Computed values

thermal ALD of Ni2Si on Ni-terminated δ-Ni2Si(100) (axes b < a < c) from NiCp2, then SiH3N(CH3)2, doses: 10 Pa for 2 s then 100 Pa for 10 s, with 5 s purges by a mean-field microkinetic model on rev-vdW-DF2 (worse than guessing on published processes) (remark: this model missed its lab check; the model has no sink for the precursor's carbon, so any that stays limits growth; saturation is unsure, as dense layers rebuild the surface; no growth of Ni2Si, with solid C favoured; that may be false, as this functional puts deposition too far uphill; not yet steady) -> net Ni growth per cycle (200 °C) 0.0058 atoms/nm², net Si growth per cycle (200 °C) 0.011 atoms/nm²
thermal atomic layer deposition of NiSi₂ from Ni(CH₂CHCH₂)₂ followed by SiH₄ on the Si-terminated NiSi₂(111) surface, doses: 10 Pa for 2 s then 100 Pa for 10 s, with 5 s purges by a mean-field microkinetic model on RPBE//rev-vdW-DF2 (worse than guessing on published processes) (remark: this model missed its lab check; growth from the precursor alone may be false; the model has no sink for the precursor's carbon, so any that stays limits growth; saturation is unsure, as dense layers rebuild the surface; no growth of NiSi2, with solid SiC favoured; that may be false, as this functional puts deposition too far uphill) -> net Ni growth per cycle (100 °C) 0.00 atoms/nm², net Si growth per cycle (100 °C) 0.00 atoms/nm²